According to r2SCAN+rVV10, fluorinated bixbyite In2O3(111), with 3.4 bridging F per nm², after replacing 3.4 O per nm² by 2 F each (1.78 nm² supercell) (remark: a rebuilt layer, which a real surface needn't reach) has an E_v of the slab relative to E_vac of -7.53 eV and a conduction band minimum of the slab relative to vacuum of -5.74 eV.
According to r2SCAN+rVV10, Y substituting for Zr paired with an O vacancy at the 180° domain wall on (010) in polar orthorhombic (Pca2₁) ZrO2 (tetragonal distortion in phase across the boundary, polar layers not offset, net charge +1, pair at nonpolar parent coordinates (0, 0, 0) and (0.25, -0.25, -0.25), O site of coordination number 3, 54 Å² of boundary per pair) (remark: the defect changes its form as the wall passes) has a shortest Y bond length in the preferred domain of 2.18 Å and a Bader atomic charge of Y in the domain where it is most stable of 2.22 e.
According to LAK on r2SCAN geometries, an In atom (bonded to 6 O; 2.50 Å from the defect) at interstitial H (charge -1; as a hydroxyl; nearest metals Ga at 2.5 Å, In at 2.5 Å, Ga at 2.5 Å, Ga at 2.8 Å and In at 2.9 Å) in amorphous indium-gallium oxide (1:5 In:Ga) (remark: such values missed their lab check, which had only other elements; a learned potential made the glass; metals trap two of the electrons, and in HSE06 such forms are almost never as stable as charge +1) has a ¹¹⁵In C_Q of -403 MHz.
According to r2SCAN+rVV10, the reaction HfCp(NMe2)3 → C11H22HfN3* + H* (by C-H scission; HfCp(NMe2)3 = (cyclopentadienyl)tris(dimethylamido)hafnium) at a full inhibitor layer of C6H6 (bound by C6H6 → C6H6*; 2.5 per nm²), less one molecule per cell, on bare ruthenium(0001) (surface cell area 1.57 nm²) (remark: not checked against measurements; an unconfirmed saddle; the inhibitors move aside, over an unknown barrier) has a saddle-point energy relative to the isolated reactants of -0.84 eV, a ΔE‡ (from the adsorbed state) of 0.70 eV and a transition-state destabilization by the inhibitor (positive if raised), inhibited minus uninhibited surface at their respective best sites of 2.21 eV.
At the B2GP-PLYP-D3(BJ)//ωB97X-D3(BJ) level, gaseous CH3C≡CH (name: propyne) shows an IE_v of 10.45 eV and an adiabatic IP of 10.17 eV.
According to ωB97M-V//r2SCAN+rVV10, the reaction O-H* + Hf(MeCp)2Me(OMe) → O-Hf(MeCp)2Me* + MeOH (Hf(MeCp)2Me(OMe) = methoxo(methyl)bis(methylcyclopentadienyl)hafnium) at a full inhibitor layer of acetic acid (bound by AcOH + OH* → C2H3O2* + H2O; 6.7 per nm²), less one molecule per cell, on amorphous HfO2 with 6.7 OH per nm² (1.19 nm² cell) (remark: not checked against measurements; a surface atom is drawn up, over an unknown barrier; one patch of a glass that a learned potential made; other bonds change too) has a net reaction energy with reactants and products at infinite separation of 0.02 eV.
At the transition-state theory on r2SCAN+rVV10 level, the etch step (*O)3SiF + H2(g) → (*O)2SiHF + *OH (H2 breaking the Si-O back bond) on SiO2(101) surface in the α-cristobalite phase with a silanol number of 4.9 OH/nm² (single silanols) (cell area 1.63 nm²) (remark: this method missed its lab check on barriers) shows a log10 of the elementary-step rate per free surface site in s⁻¹ from the gas at p = 1 Torr and T = 25 °C of -38.5, a log10 of the elementary-step rate per free surface site in s⁻¹ from the gas at p = 1 Torr and T = 250 °C of -20.3 and a log10 of the elementary-step rate per free surface site in s⁻¹ from the gas at p = 1 Torr and T = 600 °C of -10.7.
According to PBEsol + Landauer transport, the C11b MoSi2 (112)[1-10] symmetric tilt GB with Ni on Mo sites (areal solute density 1.22 atoms/nm²) (remark: the same calculation in r2SCAN missed its lab check on pure metals' clean boundaries; the functionals differ widely on the added resistance; may not be converged; sensitive to the cell, as the crystal has few channels) has a solute-induced increase in specific grain boundary resistance of 0.7 fΩ m², a specific resistance of 14.4 fΩ m², a ⟨R⟩, average electron reflection probability of 67.6 % and a ballistic Landauer conductance per unit area of 0.04682 ×10¹⁵ S/m².
According to rev-vdW-DF2, SiH2F2(ads) → SiHF2(ads) + H(ads) on Si-terminated IrSi(011) (axes b < a < c) (remark: not checked against measurements) has a reaction energy for separately adsorbed reactants and products of -1.60 eV.
According to B3LYP-D4/C-PCM, the first transition state in the aqueous cleavage of the Si-Ge bond of Si(OH)3-GeH3 (a cluster model of SiGe) by water (3 further explicit waters, in pure water, associative path; at this point: Si-O forms) has a Si(central)–Ge(leaving) bond length of 2.384 Å, an absolute value of the imaginary frequency of 99 cm⁻¹, an interatomic distance r(Si-O) for the developing bond of 2.270 Å and a ∠(incoming group···central atom–leaving group) of 80 deg.
According to transition-state theory on optB88-vdW//r2SCAN+rVV10, the reaction HfCp(NMe2)3 → C11H22HfN3* + H* (by C-H scission; HfCp(NMe2)3 = (cyclopentadienyl)tris(dimethylamido)hafnium) at a full inhibitor layer of 2,2,6,6-tetramethyl-3,5-heptanedione (enol) (bound by Hthd → C11H19O2* + ½ H2; 1.3 per nm²) on bare copper(111) (1.48 nm² surface unit cell, gas-phase pressure of 10 Pa) (remark: not checked against measurements; a product has no bond to the surface, and might desorb; assumes that the H is carried off; the inhibitors move aside, over an unknown barrier; with estimated vibrations) has a log10 of the net rate per site in s⁻¹ at 150 °C, ignoring competing reactions of -0.2, a log10 of the net rate per site in s⁻¹ at 250 °C, ignoring competing reactions of -0.7 and a log10 of the net rate per site in s⁻¹ at 350 °C, ignoring competing reactions of -0.9.
At the r2SCAN-D4//ωB97X-D3(BJ) level, the gas-phase ion-pair formation e⁻ + n-C5H12 → CH3CH2CHCH2CH3⁺ + H⁻ + e⁻ (parent molecule: pentane) (remark: not checked against measurements) shows a 0 K thermochemical threshold energy of 10.39 eV.